Calculated properties

Formula  Space group  System  Theory  Result
CaAl2O4  P21/c  Zn on Al's site  the study of a defect (r2SCAN, along one configuration coordinate)  full width at half maximum of the defect emission at 300 K 0.80 eV; HR factor of the defect 27.5
MoSeS  P-3m1, no. 164  germanium substituting for sulfur  the study of a defect (r2SCAN+rVV10, along one configuration coordinate)  full width at half maximum of the defect emission at 300 K 0.14 eV
quartz (SiO<sub>2</sub>)  P3<sub>2</sub>21, no. 154  chromium substituting for silicon  the study of a defect (r2SCAN, along one configuration coordinate)  full width at half maximum of the defect emission at 300 K 0.89 eV; HR factor of the defect 15.1
wolframite-type ScTaO<sub>4</sub>  P2/c, no. 13  chromium substituting for scandium  the study of a defect (r2SCAN, along one configuration coordinate)  full width at half maximum of the defect emission at 300 K 0.64 eV; HR factor of the defect 10.7